First-principles data

Task: estimate the evGW0@r2SCAN result for La3CuO6 (space group P2/m, #10).
Answer: calculated energy band gap 2.7 eV

Task: estimate the BEEF-vdW result for CoCuIn (space group I4mm) (at 12 GPa).
Answer: calculated energy band gap 0.0 eV

Task: estimate the LDA result for MgHfRh4Zn2 (space group P4/mmm, #123) (P4/mmm order with 100% unlike pairs).
Answer: calculated energy band gap 0.0 eV

Q: What does evGW@r2SCAN give for GaAl3P4 (space group Amm2, #38)?
A: The calculated energy band gap is 2.5 eV.